Computed values

LDA run on Ruddlesden-Popper Sr5Ti4O13 with 2 Al for Ti and 1 O vacancy in 2 formula units, lowest arrangement found, stress-free, space group C2, the ideal Ruddlesden-Popper cell's axes a ≤ b, single domain at 0 K and fixed strain (remark: the same calculation in r2SCAN+rVV10 missed its lab check) finished: smallest principal static dielectric constant εs,min = 29.4, middle eigenvalue of the static dielectric tensor = 78.9, highest principal value of the static permittivity tensor = 81.2
LDA run on perovskite BaZrO3 supercell of 8 formula units with 1 Ba replaced by La and another 1 by Li, lowest arrangement found, stress-free, space group Pm, pseudocubic axes a ≤ b ≤ c, single domain at 0 K and fixed strain (remark: the same calculation in r2SCAN+rVV10 missed its lab check; the cell is polar, so this may be a frozen ferroelectric's response) finished: smallest principal static dielectric constant εs,min = 39.7, middle eigenvalue of the static dielectric tensor = 47.8, highest principal value of the static permittivity tensor = 61.0
LDA run on 8-formula-unit perovskite SrZrO3 cell containing 1 Ga in place of Zr and 1 H on interstitial sites, lowest arrangement found, stress-free, space group P1, pseudocubic axes a ≤ b ≤ c, single domain at 0 K and fixed strain (remark: the same calculation in r2SCAN+rVV10 missed its lab check; the cell is polar, so this may be a frozen ferroelectric's response) finished: smallest principal static dielectric constant εs,min = 27.0, middle eigenvalue of the static dielectric tensor = 28.4, highest principal value of the static permittivity tensor = 37.8
LDA run on perovskite SrZrO3 supercell of 8 formula units with 1 Zr replaced by Y and another 1 by Nb, lowest arrangement found, stress-free, space group P-1, pseudocubic axes a ≤ b ≤ c, single domain at 0 K and fixed strain (remark: the same calculation in r2SCAN+rVV10 missed its lab check) finished: smallest principal static dielectric constant εs,min = 31.1, middle eigenvalue of the static dielectric tensor = 45.5, highest principal value of the static permittivity tensor = 51.6